Computed values

monoclinic Hf$_{2}$LaN$_{10}$Ta$_{2}$Y$_{3}$ (Pm, No. 6) by TASK => computed excess of the least direct gap over the band gap in TASK 0.23 eV